Simulation summary

optB86b-vdW predicts that GaSnSbSiS₆ (P-1) has a density ρ of 3.54 g/cm3 and a decomposition energy (negative if stable) of 83 meV atom⁻¹.
r2SCAN gives Sr3AlO4F (I4/mcm) a formation enthalpy of -3.36 eV/atom.
r2SCAN gives CaPb₂O₂Br₂ (C2/m) a calculated bandgap energy of 2.90 eV.
r2SCAN gives a (2-1-16)-oriented surface of Pt₇RhO₁₅Cl (R3) an E_surf of 1.38 J/m^2.